Computed values

The reaction butanal → C4H7O* + H* (by C-H scission, with the H going to the surface's N) on clean (100)-oriented TiN surface (1.16 nm² cell) was studied in rev-vdW-DF2//r²SCAN+rVV10 (remark: not checked against measurements), where its ΔE$_{rxn}$ (separated reactants → adsorbed products) equals -0.56 eV.

Within a mean-field microkinetic model on RPBE//rev-vdW-DF2 (worse than guessing on published processes), the thermal ALD cycle Nb(CH$_3$)$_3$Cl$_2$ → purge → SiHCl$_3$ → purge → H$_2$ → purge for NbSi$_2$ on the Si-terminated (10$\bar{1}$2) surface of NbSi$_2$ (doses: 10 Pa for 2 s then 100 Pa for 10 s then 100 Pa for 10 s, with 5 s purges) (remark: this model missed its lab check; the model has no sink for the precursor's carbon, so any that stays limits growth; some by-products' volatility is assumed; saturation is unsure, as dense layers rebuild the surface; no growth of NbSi2; that may be false, as this functional puts deposition too far uphill) is found to have a net per-cycle Nb growth at 100 °C of 0.00 atoms/nm², a net per-cycle Si growth at 100 °C of 0.00 atoms/nm², a net per-cycle Nb growth at 200 °C of 0.00 atoms/nm² and a net per-cycle Si growth at 200 °C of 0.00 atoms/nm².

Within B3LYP-D4/C-PCM, water-induced Si–Si backbond rupture in an aqueous medium at a Si(100) site modeled as SiHF-Si on an edge of a Si10 cage with H termination (3 further explicit waters, in pure water, associative path) (remark: this method missed its lab check) is found to have a Gibbs free energy increase at 25 °C between the two points that define the ωB97M-V barrier of 93.3 kJ mol⁻¹.

Au on Al's site in α-Al2O3 (R-3c) (charge +2, atom: O with 3 Al at 1.88 to 2.01 Å and 1 Au at 1.98 Å, 2.0 Å from the defect) was studied in PBEsol ΔSCF on r²SCAN geometries (remark: such values missed their lab check; less sure, as charge may have moved towards the hole), where its O 1s binding energy shift with respect to the pristine bulk equals 1.26 eV.

An ordered monolayer of the sulfonic acid C8H18O3S (R-SO3H → RSO3* + H*, R = octyl, H* on a surface anion) on bare (111)-oriented Cu$_2$O surface (3.23 molecules per nm², 1 per cell) was studied in optB88-vdW on rev-vdW-DF2 geometries (remark: this kind of calculation missed its lab check; such changes were mostly too negative; a non-stoichiometric surface may be more stable; includes a rearrangement of the surface), where its work function shift ΔΦ on coating (vacuum-level step, excluding band bending) equals -0.79 eV.

the conversion of the adsorbed aluminum complex Al(acac)(CH$_3$) to Al(CH$_3$)* and acac* on CoAl(110) terminated by a plane of aluminum and cobalt atoms (acac: acetylacetonate) was studied in rev-vdW-DF2 (remark: the saddle has no imaginary mode on a rigid slab; DFT didn't follow the whole path), where its stretched Al-O bond length in the TS geometry (bond breaking) equals 2.35 Å, its total net Bader charge of the adsorbed species in the TS geometry equals -1.05 e and its ΔZPE‡ (forward) equals -0.04 eV.

the reaction CrS$_3$(g) → CrS$_2$(g) + S(g) was studied in CCSD(T)//ωB97X-D3(BJ) (remark: not checked against measurements; some of this molecule's thresholds have a large triples correction), where its bond dissociation energy (BDE) at 0 K equals 3.44 eV.

Within r²SCAN-D4//PBE0-D3(BJ), the gas-phase reaction [InMe2Cl]2 → 2 InMe2Cl is found to have a dissociation enthalpy ΔH at 298 K of 136.4 kJ mol⁻¹.